Calculated properties

Within r2SCAN meta-GGA, LaCuGa (space group C2/m) is found to have a bare conduction-electron plasma energy Ep of 3.37 eV, a minimum unscreened ħω_p over polarizations of 2.89 eV, a lowest-energy plasmon of 12.48 eV, a solar absorptance αs (opaque) of 44 %, a luminous transmittance T_lum for a 10 nm thin film of 23 % and a width of the energy range where the principal components of Re ε differ in sign of 0.00 eV. Within r2SCAN meta-GGA, Ti2Pd2Cu2GaAl (space group P-4m2) is found to have an average atomic basin volume of titanium from Bader analysis of 9.9 Å3, an average atomic basin volume of palladium from Bader analysis of 20.7 Å3, an average atomic basin volume of copper from Bader analysis of 14.8 Å3, an average atomic basin volume of gallium from Bader analysis of 14.3 Å3 and an average atomic basin volume of aluminum from Bader analysis of 8.3 Å3.